First-principles data

| Crystal | Space group | System | Functional | Remark | Result |
|---|---|---|---|---|---|
| Zr<sub>5</sub>Ga<sub>3</sub> intermetallic | - | thin (101)-oriented layer, thickness of about 7 Å, with substitution of the outermost Ga by Al | PBEsol | - | workfunction 3.79 eV |
| AgCu7 | Cmmm | In substituting for Ag, 1 in 4 | r2SCAN+D3(BJ)-ATM | doubtful: it includes the strain energy of another functional's geometry | ΔE<sub>sub</sub> -0.29 eV |
| Mn<sub>3</sub>Ga<sub>4</sub> intermetallic | R-3m, no. 166 | (10-11) surface, 3.5 Å thick layer | HISS | - | calculated E<sub>gap</sub> 0.00 eV |
| HgZn<sub>5</sub>S<sub>4</sub>Se<sub>2</sub> | P3m1, no. 156 | substitutional arsenic impurity at the sulfur site (site 1 of 4), 1 out of 16 | BLYP | doubtful | total spin moment per cell 0.407 Bohr magnetons; max. atomic spin moment m<sub>s</sub> 0.116 Bohr magnetons |
| titanium germanide (Ti<sub>3</sub>Ge<sub>2</sub>) | P4/mbm, no. 127 | (100) surface, 10.1 Å thick layer | PBEsol | - | surface formation energy 2.48 J m⁻² |
| Ba2SnGe | P21/m | neutral Ge vacancy, 32-atom cell | r²SCAN | - | maximum host-atom displacement 0.140 Å |
| Nb5In | P4/mmm | (110) surface, 9.6 Å film | r²SCAN | - | workfunction 4.60 eV |
| niobium silicide (Nb<sub>5</sub>Si<sub>3</sub>) | Fmmm, no. 69 | substitutional zinc impurity at the niobium site (site 3 of 3), 1 out of 20 | PBEsol | - | density of electronic states g(E) within roughly 0.4 eV on either side of the Fermi level 0.404 states/eV per atom |
| W<sub>2</sub>Nb<sub>2</sub>VCr<sub>3</sub>C<sub>6</sub> | Pm, no. 6 | - | PBEsol | - | formation energy per atom -0.23 eV/atom |
| gallium bismuth antimonide (Ga<sub>2</sub>BiSb) | P-4m2, no. 115 | - | PET-MAD-S 1.6 (machine-learned potential) | - | volume per atom 30.5 A^3/atom |
| Fe4Rh4Ni5 | P-1 | neutral Fe-on-Rh antisite, 26-atom cell | r²SCAN | - | density of electronic states g(E) within roughly 0.4 eV on either side of the Fermi level 0.661 states/eV per atom; near-E<sub>F</sub> spin polarization -41.19 %; total spin moment per cell 40.98 Bohr magnetons; max. atomic spin moment m<sub>s</sub> 3.273 Bohr magnetons |
| wurtzite-derived BeSiN<sub>2</sub> | - | substitutional chromium impurity at the silicon site, 1 out of 8 | r2SCAN+rVV10 | - | calculated widest DOS gap near the Fermi level E<sub>F</sub> 2.064 eV; calculated energy gap between occupied and unoccupied states 2.064 eV |
| FePt4Pd | P4/mmm | (110) surface, 5.8 Å film | EAM (force field) | - | surface formation energy 2.31 J m⁻² |
| ordered Mg<sub>0.2</sub>Hg<sub>0.8</sub>Se<sub>0.2</sub>Te<sub>0.8</sub> | Imm2, no. 44 | - | PET-MAD-S 1.6 (machine-learned potential) | without LO-TO splitting | highest Γ-point phonon frequency 263 cm-1 |
| Sr<sub>2</sub>PtZn intermetallic | P2<sub>1</sub>/m, no. 11 | (100) surface, 17.3 Å thick layer | r²SCAN | - | surface formation energy 0.57 J m⁻² |
| BaZn3P3 | Pm-3n | - | vdW-DF | - | density of electronic states g(E) within roughly 0.4 eV on either side of the Fermi level 0.180 states/eV per atom |